{"formula": "MoFe2Al", "sg": "Fm-3m", "xc": "revPBE", "magnetic moment per atom [Bohr magnetons per atom]": 0.21}